Calculated properties

When B2AsP (No. 122) is calculated with the study of doping limits (r2SCAN+rVV10, against HSE06's band edges), the p-type doping limit above the valence-band top is -0.95 eV and the n-type doping limit below the conduction-band bottom is -0.32 eV.
When SrMg2P2 (No. 164) is calculated with the study of doping limits (r2SCAN, against HSE06's band edges), the p-type doping limit above the valence-band top is -0.02 eV, the n-type doping limit below the conduction-band bottom is -0.54 eV and the higher doping limit is -0.02 eV.
We ran the study of doping limits (r2SCAN, against HSE06's band edges) on Na6Mg3Ge4Se12 (No. 3) and found that its p-type doping limit above the valence-band top is 1.08 eV, its n-type doping limit below the conduction-band bottom is 1.47 eV and its lower doping limit is 1.08 eV.
When HgZn3Te4 (No. 215) is calculated with the study of doping limits (r2SCAN, against HSE06's band edges), the p-type doping limit above the valence-band top is -0.39 eV and the n-type doping limit below the conduction-band bottom is 0.26 eV.
When GaAl3Te5 (No. 155) is calculated with the study of doping limits (r2SCAN+rVV10, against HSE06's band edges), the p-type doping limit above the valence-band top is 0.34 eV, the n-type doping limit below the conduction-band bottom is 1.26 eV and the lower doping limit is 0.34 eV.
When TiSi11N16 (No. 6) is calculated with the study of doping limits (r2SCAN, against HSE06's band edges), the p-type doping limit above the valence-band top is -0.09 eV and the n-type doping limit below the conduction-band bottom is -0.45 eV.
When CdIn2GeN4 (No. 31) is calculated with the study of doping limits (r2SCAN, against HSE06's band edges), the p-type doping limit above the valence-band top is 2.20 eV and the n-type doping limit below the conduction-band bottom is -1.68 eV.
When In2AlP3 (No. 36) is calculated with the study of doping limits (r2SCAN, against HSE06's band edges), the p-type doping limit above the valence-band top is -0.40 eV, the n-type doping limit below the conduction-band bottom is -0.27 eV and the higher doping limit is -0.27 eV.
When Ca3In2P4 (C2/c) is calculated with the study of doping limits (r2SCAN, against HSE06's band edges), the p-type doping limit above the valence-band top is -0.24 eV and the n-type doping limit below the conduction-band bottom is 0.50 eV.
We ran the study of doping limits (r2SCAN+rVV10, against HSE06's band edges) on Ba3InAs3 (No. 62) and found that its p-type doping limit above the valence-band top is 0.01 eV and its n-type doping limit below the conduction-band bottom is -0.38 eV.
We ran the study of doping limits (r2SCAN+rVV10, against HSE06's band edges) on Ra2Ga2Se5 (No. 61) and found that its p-type doping limit above the valence-band top is -0.17 eV, its n-type doping limit below the conduction-band bottom is 0.17 eV and its higher doping limit is 0.17 eV.
We ran the study of doping limits (r2SCAN+rVV10, against HSE06's band edges) on SbAsTeSe2 (No. 14) and found that its p-type doping limit above the valence-band top is -0.03 eV and its n-type doping limit below the conduction-band bottom is 0.20 eV.